Simulation summary

rhombohedral Al$_4$PAs$_2$Sb [R3m, #160] was studied in hybrid DFT (HSE06), where its mean atomic volume equals 23.8 A^3/atom. Within HSEsol, rhombohedral SrMgAuAg [R3m, #160] is found to have a calculated energy gap of 0.00 eV.